Calculated properties

ligand redistribution Ti(CH3)Cl3(g) + BH3(g) → TiHCl3(g) + BH2CH3(g) / PBE0-D3(BJ)//ωB97X-D3(BJ) (remark: not checked against measurements) / reaction enthalpy ΔHr (298 K) 3.7 kJ/mol
gas-phase reaction B(CH3)3 + HCl → BCl(CH3)2 + CH4 / PW6B95-D3(BJ)//ωB97X-D3(BJ) / reaction enthalpy ΔHr (298 K) -102.1 kJ/mol
gas-phase reaction SiBr4 + CH3OH → SiBr3OCH3 + HBr / CCSD(T)//ωB97X-D3(BJ) / reaction enthalpy ΔHr (298 K) -38.7 kJ/mol
the gas-phase ligand exchange TiF4 + SiH3N(CH3)2 → Ti(N(CH3)2)F3 + SiH3F / r²SCAN-D4//ωB97X-D3(BJ) (remark: not checked against measurements) / reaction enthalpy ΔHr (298 K) -7.7 kJ/mol
gas-phase reaction HI → H + I / ωB97M(2)//PBE0-D3(BJ) (remark: not checked against measurements) / heat of reaction, ΔH, at 298 K 292.1 kJ/mol
gas-phase reaction Sr(OEt)2 → Sr(OH)(OEt) + C2H4 / ωB97M(2)//PBE0-D3(BJ) (remark: not checked against measurements) / ΔrH(298 K) 56.4 kJ/mol
ligand redistribution Ti(CH3)Cl3(g) + Si2H6(g) → TiH(CH3)Cl2(g) + SiH3SiH2Cl(g) / PBE0-D3(BJ)//ωB97X-D3(BJ) (remark: not checked against measurements) / reaction enthalpy ΔHr (298 K) 107.8 kJ/mol
gas-phase reaction Ru(C2H5)Cp(CO)2 + Si(OH)(OSiH3)3 → RuCp(OH)(CO)2 + Si(OSiH3)3(CH2CH3), second reactant: a molecular model of a lone silanol; surface modeled: silica / PW6B95-D3(BJ)//ωB97X-D3(BJ) (remark: not checked against measurements) / reaction enthalpy ΔHr (298 K) 127.8 kJ/mol